At the r2SCAN+rVV10 with HSE06 band edges level, P-4m2 AlGaAs2(100) [zincblende (110)] on Cmcm BaCu4S3(011) shows a valence offset (film less substrate) of -0.231 eV and a conduction offset (film less substrate) of 0.653 eV.
According to r2SCAN+rVV10 with HSE06 band edges, Ibam SiSe2(010) on Pnma MoO3(100) has a valence offset (film less substrate) of 2.56 eV and a conduction offset (film less substrate) of 2.02 eV.
At the r2SCAN+rVV10 level, Mg4OSe3 [Pmn2_1] shows a work of adhesion to Ag(111) by r2SCAN+rVV10 of 0.78 J/m², an energy of the interface with Ag(111) by r2SCAN+rVV10 of 1.05 J/m² and a wetting ratio with Ag(111) by r2SCAN+rVV10 of 0.33.
At the r2SCAN+rVV10 level, F-43m AlSb(110)/Fm-3m MgO(100) shows a work of separation of 0.400 J/m², a shortest distance across of 1.84 Å and an interface dipole of 2.20 eV.